Simulation summary

cubic zinc sulphide, Nb_{Zn}; r2SCAN with HSE06 band edges (remark: less sure for a partly filled d or f shell; an unsure finite-size correction; the host's gap may be too narrow); trap level E_t − E_v (3+/2+): 0.35 eV; trap depth E_c − E_t (3+/2+): 3.03 eV
thermal MoO2Br2–NH3–H2 ABC ALD cycle for Mo2N on the Mo/N-terminated (001) face of β-Mo2N, doses: 10 Pa for 2 s then 100 Pa for 10 s then 100 Pa for 10 s, with 5 s purges; a mean-field microkinetic model on optB88-vdW//rev-vdW-DF2 (worse than guessing on published processes) (remark: this model missed its lab check; the model lacks some of a nitride's states, so a lack of growth may be false; saturation is unsure, as dense layers rebuild the surface; self-limited growth, off the film's composition; the cycles swing, perhaps falsely, and their mean is taken); net per-cycle Mo growth at 300 °C: 0.57 atoms/nm²; net per-cycle N growth at 300 °C: 0.56 atoms/nm²
As2Se3 glass, one Ar atom, at the bottleneck of one simulation cell, centered 1.73 Å from the nearest atom of the unperturbed glass, shortest guest–host contact Ar···As 3.21 Å; r2SCAN+rVV10 (remark: a learned potential made the glass; the top is approximate, as no saddle converged); jump distance: 3.5 Å; max. net displacement of a matrix atom in the diffusion jump: 2.0 Å; activation energy for that single hop out of the shallower well (coarser computational settings): 0.28 eV; saddle-point energy of that single hop relative to its lower-energy endpoint (lower-precision settings): 0.47 eV
Si2CN4 (silicon carbodiimide nitride) [Aea2, orthorhombic], W_{i}, Δμ_i = 0 for all elements, relative to the elemental phases; HSE06 (remark: a lower state may be missing; a hybrid suits this metal reservoir poorly; not checked against measurements); E_form at the VBM (q = -1): 7.40 eV; E_form at the VBM (q = -3): 17.53 eV
α-aluminum oxide, Ta_{i}, spin state with total moment 2 μB for defect charge +1 and 1 μB for defect charge 0; HISS (remark: such barriers missed their lab check, and real ones can be far lower); activation barrier for capture of an electron at charge +1, Marcus model: 0.00 eV
reaction Cu(CF2C(O)CHC(CF3)O)(hfac)* → Cu(hfac)* + CF2C(O)CHC(CF3)O* on Al/Cu-terminated η2-CuAl(001) (axes b < c < a), hfac: hexafluoroacetylacetonate; rev-vdW-DF2 (remark: the barrier may be too low, as DFT didn't follow the whole path); d(Cu–C) at the transition state for the bond being cleaved: 2.85 Å; transition-state imaginary-mode wavenumber with immobile slab atoms, sign dropped: 31 cm-1; net Bader charge of the adsorbate at the transition state: -3.38 e; ZPE correction to the forward barrier: 0.00 eV
Au2Ca [Imma, orthorhombic], J ∥ [010] on (100), single crystal, Fuchs-Sondheimer-type diffuse surfaces with p = 0; r2SCAN + a Boltzmann size-effect model (remark: not checked against measurements; its bulk resistivity comes from a calculation that missed its lab check); resistivity of a 5 nm wide square wire at 295 K: 50.4 micro-ohm cm; resistivity of a 10 nm wide square wire at 295 K: 34.0 micro-ohm cm; resistivity of a 20 nm wide square wire at 295 K: 25.5 micro-ohm cm
Mo(110), with half a layer of O in threefold hollows (2×1), band of the symmetric N-H stretch of NH2 bonded to Mo and N (one mode per cell) at the reacting site after the step N2H4 → NHNH2* + H* (N2H4 dissociates at a bond to H), 1.1 nm² cell; r2SCAN+rVV10 (remark: not checked against measurements; the product may have lower forms); IR intensity per cell with the field normal to the surface: 1.5 km/mol